DFT results

PBEsol run on monoclinic Pd4Ag (space group C2/m), indium at the palladium position (In_Pd) (next to 4 Ag and 8 Pd), 1 out of 28 (remark: doubtful: it relaxed to a cell whose proportions differ from the given one's by over 8%) finished: substitution energy = -1.77 eV
MS1 run on triclinic CuZn3InS5 (space group P1), silicon at the indium position (Si_In) (site 1 of 2), 1 out of 4 (remark: doubtful: it includes the strain energy of another functional's geometry) finished: substitution energy = 1.95 eV